Simulation summary

Calculations on a surface Ru atom (bonded to 6 Al and 4 Ru, and to Cl of the adsorbate; level with the adsorbate-free surface's top heavy atom; one of 3 alike) beside reacted WCl5 (split into Cl3W (on Al and Ru) and 2 × Cl (on Al and Ru)) on bare RuAl(110) (coverage 1.00 per nm²) with r2SCAN+rVV10 (remark: other products may be lower) yield a Ru-Al bond length (min) of 2.52 Å, a largest bond length d(Ru–Al) of 2.72 Å, a lower end of the Ru–Ru bond-length range of 2.90 Å, a maximum Ru–Ru bond length of 3.05 Å and a distance from surface Ru to the bonded Cl atom of the adsorbate of 2.47 Å.